VCr2Ge (Ama2) was studied in r2SCAN, where its ρ × λ (worst axis) equals 31.4 ×10⁻¹⁶ Ω m² and its current spin polarisation P equals 6 %. Within r2SCAN, LaCe2Pd4Ge2Si2 (Immm) is found to have a ρ × λ (worst axis) of 52.3 ×10⁻¹⁶ Ω m². Y2Ru5B4 (Fmmm) was studied in r2SCAN, where its ρ × λ (worst axis) equals 18.8 ×10⁻¹⁶ Ω m². CaLaNi6Pt2B2 (P6/mmm) was studied in r2SCAN, where its ρ × λ (worst axis) equals 22.6 ×10⁻¹⁶ Ω m². LaRuIrSi2 (I-4m2) was studied in r2SCAN, where its ρ × λ (worst axis) equals 23.5 ×10⁻¹⁶ Ω m². SrCo2Si2 (Fddd) was studied in r2SCAN, where its ρ × λ (worst axis) equals 23.8 ×10⁻¹⁶ Ω m². VW2Al (Ama2) was studied in r2SCAN, where its ρ × λ (worst axis) equals 33.2 ×10⁻¹⁶ Ω m². Within r2SCAN, V2CrGa (Ama2) is found to have a ρ × λ (worst axis) of 22.0 ×10⁻¹⁶ Ω m² and a current spin polarisation P of 10 %. Within r2SCAN, SrPd (P6_3/mmc) is found to have a ρ × λ (worst axis) of 44.7 ×10⁻¹⁶ Ω m². Ba2Ir12Si7 (P-6) was studied in r2SCAN, where its ρ × λ (worst axis) equals 52.1 ×10⁻¹⁶ Ω m². ScNb3C4 (Cmmm) was studied in r2SCAN, where its ρ × λ (worst axis) equals 14.0 ×10⁻¹⁶ Ω m². HfNi3 (R-3m) was studied in r2SCAN, where its ρ × λ (worst axis) equals 57.6 ×10⁻¹⁶ Ω m².